DFT results

Within TASK, a germanium vacancy close to the Ge(001)/GeO₂ interface (0.9 Å into the Ge from interface 1, at a site bonded to 2 Ge + 2 O) (remark: one site in one model; one charge is only metastable; the defect moves or rebonds away from this site; includes a wider rearrangement of the stack; not converged with the cell's size; the same calculation in HSE06 missed its lab check) is found to have a transition level above valence band of Ge (-2/-4) of 0.98 eV and a transition level above valence band of Ge (-3/-4) of 1.02 eV.
Within HISS, interstitial H in the HfO₂/Ge(001) interface region (5.3 Å into the Ge from interface 2, the lower (001) face of Ge against HfO2, bonded to 2 Ge at charge +1, bonded to 1 Ge at charge -1) (remark: one site in one model; a metastable level in HSE06; its depth differs with its charge; the same calculation in HSE06 missed its lab check) is found to have a transition level above valence band of Ge (+1/0) of 0.85 eV.